DFT results

Q: What does r²SCAN give for a (0001)-oriented surface of La3SnO6 in No. 148?
A: The surface energy is 0.55 J/m2.

Q: What does r²SCAN give for a (1 1 0)-oriented surface of Tb2PtZn in No. 225?
A: The surface energy is 1.03 J/m2.